DFT results

Compound, Symmetry, System, Theory, Remark, Substitution energy E_sub [eV]
GePt₂, #157, "Ga-for-Pt substitution (11-fold site), 1 in 18", PBEsol, -, 0.06
thoreaulite (O₆SnTa₂), -, "Sc-for-Ta substitution, 1 in 8", HSE06, doubtful: it includes the strain energy of another functional's geometry, 0.95